DFT results

Q: What does r2SCAN on HSE06 geometries give for a pair made of Cr in an interstitial position and a substitutional In atom in diamond cubic silicon [Fd3̄m, no. 227] (charge 0, spin 5/2, about C3v symmetry, nucleus: Si with 4 Si at 2.35 to 2.36 Å, 4.52 Å from the atom with the most spin, mean of 3 alike) (remark: the isotropic part lacks core polarization)?
A: The ²⁹Si a_iso is -3.88 MHz and the ²⁹Si anisotropic HFCC A_aniso (A∥ = A_iso + 2A_aniso) is -0.17 MHz.